With PET-OMAD-S (machine-learned potential), we obtain for TiHfWC3 in Imm2 a ΔEf of -0.67 eV atom⁻¹.

As measured, InAsO4 (phase not stated) has a formation enthalpy of -1.69 eV/atom (298 K). With HSE06, we obtain for InAsO₄ in #63 a ΔEf of -1.47 eV atom⁻¹.

Calculations on CuAg₄In₃ intermetallic in #187 with HSE06 yield a volume of 20.2 Å3/atom.

With r²SCAN, we obtain for Zn2GeSiSb4 in I-4 a calculated Eg (direct) of 0.502 eV.